Computed values

Formula & Functional & Remark & Effective work function [eV] \\
\hline
interface between BaOs and a-HfO2 & r2SCAN meta-GGA & a learned potential made the glass; this method failed a lab check: effective work function on HfO₂ & 3.364 \\
interface between Ti3Be and a-Al2O3 & r2SCAN meta-GGA & a learned potential made the glass; this method failed a lab check: effective work function on HfO₂ & 3.858 \\
crystalline Ni3Pt on amorphous ZrO2 & r2SCAN meta-GGA & a learned potential made the glass; this method failed its lab check & 4.530 \\
interface between largely disordered BaHf and a-Al2O3 & r2SCAN meta-GGA & a learned potential made the glass; this method failed its lab check & 3.088 \\
interface between Sb3Ca and a-ZrO2 & r2SCAN meta-GGA & a learned potential made the glass; this method failed a lab check: effective work function on HfO₂ & 3.820 \\
interface between largely disordered Ti3Sc and a-Al2O3, with 2 interfacial O atoms per nm² & r2SCAN meta-GGA & a learned potential made the glass; this method failed its lab check & 3.398 \\
interface between largely disordered Sc3Ni and a-Al2O3, with 7 interfacial O atoms per nm² & r2SCAN meta-GGA & a learned potential made the glass; this method failed its lab check & 2.944 \\
crystalline Nb3Ir on amorphous HfO2 with 4.5 O/nm² between them & r2SCAN meta-GGA & a learned potential made the glass; this method failed its lab check & 4.093 \\
crystalline AgIr on amorphous HfO2 with 2 O/nm² between them & r2SCAN meta-GGA & a learned potential made the glass; this method failed its lab check & 5.201 \\
interface between crystalline Ni3Rh and a-ZrO2, with 4.5 interfacial O atoms per nm² & r2SCAN meta-GGA & a learned potential made the glass; this method failed its lab check & 5.274 \\
interface between crystalline HfNbN2 and a-HfO2, with 2 interfacial O atoms per nm² & r2SCAN meta-GGA & a learned potential made the glass; this method failed its lab check & 3.927 \\
interface between crystalline Rh and a-Al2O3, with 2 interfacial O atoms per nm² & r2SCAN meta-GGA & a learned potential made the glass; this method failed its lab check & 5.263 \\